Computed values

HSE06 hybrid DFT run on monoclinic Mg4In3Ga2 (space group C2/m, No. 12) (remark: doubtful: it includes the strain energy of another functional's geometry) finished: energy of formation = -0.1 eV/atom
r2SCAN meta-GGA run on trigonal RbNiInCl6 (space group P312, No. 149), Rb_i^{×}, 27-atom simulation cell finished: net spin moment of the cell = 5 μB, largest spin moment on one atom = 1.434 μB
HSE12s run on CoSn2, (100) slab, ~13 Å thick, outermost Sn replaced by Zr finished: work function = 3.0 eV
DFT (PBEsol) run on Fe12PtPd3 (space group Im-3m), Cu substituting for Pd, 1 in 6 finished: substitution energy = 0.2 eV
HSE06 hybrid DFT run on Ga4AlP2As3 (space group Imm2) finished: theoretical widest gap near the Fermi level = 1.938 eV, theoretical gap between filled and empty levels = 1.938 eV
SOGGA run on zircon-type DyAsO4 finished: density of states within about 0.4 eV of the Fermi level = 0.950 states/eV per atom, spin polarisation near the Fermi level = -100 %, largest spin moment on one atom = 4.852 μB
optB88-vdW run on (11-20)-oriented rhombohedral SrIrCuZn surface (space group R3m, No. 160), 8.6 Å thick layer finished: work function = 3.8 eV
MACE-MPA-0 (machine-learned potential) run on Fe5Co4Ni (space group P4/m) finished: energy of formation = 0.0 eV/atom
HSE06 hybrid DFT run on Nb3WMo4 (space group P4/mmm), neutral Nb vacancy (site 1 of 2), 32-atom cell, from the pure elements (remark: doubtful: it includes the strain energy of another functional's geometry) finished: defect formation energy = 5.5 eV
HSE06 hybrid DFT run on brownmillerite-type Ca2Al2O5, Gd_Ca, substituted fraction x = 1/8 finished: theoretical widest gap near the Fermi level = 3.696 eV, theoretical gap between filled and empty levels = 1.012 eV, net spin moment of the cell = 6 μB, largest spin moment on one atom = 6.840 μB
WC run on BaInP, (100) slab, approximately 8 Å thick, indexed in the unit cell of the ordered structure finished: work function = 3.0 eV
LDA (VWN) run on orthorhombic MgAgPdZn (space group Pmmm, No. 47) finished: density of states within about 0.4 eV of the Fermi level = 0.349 states/eV per atom
rVV10 run on monoclinic NiS6F2 (space group C2/m, No. 12), 2D form, 1L nanosheet (remark: not the ground state) finished: cleavage energy = 0.4 J/m2
MACE-MPA-0 (machine-learned potential) run on Y4CoAg (space group C2/c) finished: energy of formation = -0.2 eV/atom
DFT (PBEsol) run on rhombohedral RbLi2SbBr6 (space group R-3, No. 148), Sn_Sb, substituted fraction x = 1/4 finished: theoretical widest gap near the Fermi level = 1.940 eV, theoretical gap between filled and empty levels = 0.124 eV
DFT-LDA run on (0001)-oriented rhombohedral Fe2Co3 surface (space group R-3m, No. 166), 8.1 Å thick layer (remark: doubtful) finished: magnetocrystalline anisotropy per area of the film (positive for an easy axis) = 1.340 mJ/m²